a-SiO$_{2}$ functionalized with OH at 4.1 groups/nm², F atom (bonded to O of the surface) of reacted F2 (split into F (on Si) and FHO (with OH from the slab, with no bond to the surface)), areal coverage of 0.69 per square nanometer
functional: r2SCAN ΔSCF on r2SCAN+rVV10 geometries
remark: its lab check passed, but had no case like this; one small patch, and a learned potential made the glass; the surface is metastable, as it has a lower form; other products may be lower; less sure, as electrons probably drifted into a level that the hole pulls down
F 1s core ionization energy (relative to the vacuum level of the surface with no adsorbate, calibrated using one experimental peak): 692.82 eV

amorphous Si$_{3}$N$_{4}$ with 4.3 NH$_{2}$ and 4.3 NH per 100 Å² of surface, reaction RuO4 → RuO4* (in which the surface's Si-N bond parts) at a full inhibitor layer of CF3COOH (bound by CF3COOH + NH2* → C2O2F3* + NH3; 3.4 per nm²), in-plane cell area 1.16 nm², pressure of the gas 10 Pa
functional: transition-state theory on rev-vdW-DF2//r2SCAN+rVV10
remark: not checked against measurements; from a constrained structure, not a true saddle; its edge-sharing tetrahedra may be unusually reactive; one patch of a glass that a learned potential made; the slab has a lower form; with estimated vibrations
Arrhenius E$_{a}$ of the reaction from the adsorbed state at 250 °C: 3.63 eV
lg(k/s⁻¹) for the reaction starting from the adsorbed state, 250 °C: -22.7
log10 of the reactive sticking probability at 250 °C: -35.4

gas-phase dissociative electron attachment e⁻ + Si(iPr)Cl3 → SiCl3 + iPr⁻
functional: CCSD(T)//ωB97X-D3(BJ)
remark: not checked against measurements
thermodynamic threshold energy at 0 K: 4.03 eV

CH$_{3}$ on an unpassivated Si(100) wafer surface, p(2×2) with buckled dimers, associative (non-dissociative) adsorption at 0.85 nm⁻²
functional: r2SCAN+rVV10
shortest C-Si bond length between adsorbate and surface: 1.88 angstrom
largest change in d(C–H) from the free to the adsorbed molecule: 0.015 angstrom

amorphous SiO$_{2}$ with one OH group per six Si atoms (Si$_{36}$O$_{75}$H$_{6}$ model), reaction Si-OH + HCl → Si-Cl + H2O of one molecule with one Si-OH bond, at one 1.62 Å bond picked as typical, with the attacked Si bonded to 4 O, and the leaving O to 1 H and 1 Si at an angle of 115° to the bond, in the product
functional: r2SCAN+rVV10
remark: the glass is a bond-switching model
Si–Cl distance (attacked atom to the molecule's Cl): 2.03 angstrom

4H-silicon carbide, O$_{\mathrm{C}}$ center, polytype 4H, site C_h, q = +2, N$_{def}$ = 1E20 cm^-3, T = 300 K, BTE-RTA, carrier scattering excluded
functional: PBEsol (partly with r2SCAN force constants) + T-matrix and Boltzmann transport
remark: the same calculation in r2SCAN missed its lab check on dopants that give free carriers; the defect's scattering is probably a little low
frequency below which phonons contribute 50% of κ$_{L}$: 3.4 THz
phonon mean free path Λ corresponding to a normalized cumulative thermal conductivity of 50%: 970 nm

AlN(0001) surface with 75% of the surface Al sites terminated by OH and 25% by H$_{2}$O, band of the wag of OH2 bonded to Al (the lower in wavenumber of 2 such; one mode per cell), 1.0 nm² surface cell
functional: rev-vdW-DF2
remark: the slab has an unscreened polarization field
ν̃_harm: 990 1/cm

gas-phase reaction PdCp(allyl) + H2O → Pd(allyl)(OH) + CpH
functional: PBE0-D3(BJ)
magnitude of the imaginary frequency at the transition state: 802 1/cm
interatomic distance between oxygen and hydrogen in the transition state, for the bond that breaks: 1.380 angstrom
interatomic distance between palladium and carbon in the transition state, for the bond that breaks: 3.089 angstrom
length of the incipient C-H bond at the first-order saddle point: 1.265 angstrom
length of the incipient Pd-O bond at the first-order saddle point: 2.051 angstrom

isolated neutral W–Ir atom pair, lowest electronic state found, relative to the separated-atom limit
functional: scalar-relativistic r2SCAN
remark: not checked against measurements
interatomic potential energy U(r) at r = 1 Å: 285.1 eV

hydroxylated m-HfO$_{2}$($\bar{1}$11) with 2.3 terminal and 2.3 bridging OH groups per nm², reaction Ru(chd)(CO)3 → Ru(chd)(CO)2* + CO (neutral ligand's displacement; chd = 1,3-cyclohexadiene), 1.31 nm² supercell
functional: RPBE//r2SCAN+rVV10
remark: not checked against measurements
adsorption energy before reaction (negative if bound): 0.51 eV
energy change on going from the separated reactants to the separated products: 1.80 eV
best-site reaction energy including product desorption, from separated reactants to separated products (best of the sites found): 1.52 eV
E$_{rxn}$ with the gaseous product still adsorbed, relative to the separated reactants: 1.95 eV
energy required to desorb the gaseous product: -0.15 eV

In$_{2}$O$_{3}$ (space group Ia-3) with 6.25% of the In atoms replaced by Nb (1.9×10²¹ cm⁻³), uncharged dopants in a regular array, each next to 6 oxygen atoms, r2SCAN lattice as before doping, point symmetry 2 at the dopant, SOC ignored
functional: TASK on r2SCAN geometries
remark: not checked against measurements; another form is close in energy, and other methods may prefer it
mean energy of the minority-spin Nb d level in the conduction band (above the valence band edge): 5.83 eV
bottom of the minority-spin Nb d level in the conduction band (above the valence band edge): 5.07 eV
top of the minority-spin Nb d level in the conduction band (above the valence band edge): 6.65 eV
electron filling of the minority-spin niobium d level within the conduction band: 0.0 %
share on Nb of the minority-spin Nb d level in the conduction band: 56 %

non-crystalline Al$_{2}$O$_{3}$ carrying 7.2 fluorine atoms per nm² of surface, C atom (bonded to 3 H and C) of intact adsorbed EtSH, areal coverage of 0.90 per square nanometer
functional: r2SCAN+rVV10
remark: one small patch, and a learned potential made the glass; the surface is metastable, as it has a lower form; a bond of the surface opens
C-H bond distance: 1.09 angstrom
C-C bond distance: 1.51 angstrom
Δz above the uppermost heavy atom of the adsorbate-free surface: 1.5 angstrom

Ru in P63/mmc, interstitial C
functional: r2SCAN + defect scattering theory
orientationally averaged specific residual resistivity (dilute limit): 3.29 μΩ cm per at.%
dilute-limit defect resistivity per at.% for current along a: 3.61 μΩ cm per at.%
dilute-limit defect resistivity per at.% for current along c: 2.64 μΩ cm per at.%

Al$_{3}$Li in Pm$\bar{3}$m, #221, 0.2 at.% Al-rich
functional: PBEsol + dilute-defect thermodynamics
remark: the same calculation in r2SCAN missed its lab check on diffusion in compounds; a lower path may exist
effective activation energy for Li vacancy-mediated diffusion at 300 °C (formation + migration): 1.80 eV

gaseous SiFClBr2, name: dibromochlorofluorosilane
functional: binary-encounter-Bethe (BEB) theory on Hartree-Fock orbitals with an ωB97M-V threshold
remark: not checked against measurements
maximum total electron ionization cross section σ$_{max}$: 13.2 Å²
electron energy at the ionization cross section maximum: 72 eV

O interstitial in amorphous In-Ga-Zn-O (In:Ga:Zn = 1:3:2), at a site where it rests at charge 0 as a peroxide ion, with O bonded to Ga at 1.87 Å, Zn at 2.03 Å, and O bonded to Zn at 2.13 Å, In at 2.20 Å, Fermi level at the conduction band minimum, against ½O2
functional: HSE06 (relaxed in HSE06)
remark: a learned potential made the glass; not checked against measurements, and a related check on crystals missed; one site in one model
E$_{form}$, charge state -1: 0.20 eV
E$_{form}$, charge state -2: -1.29 eV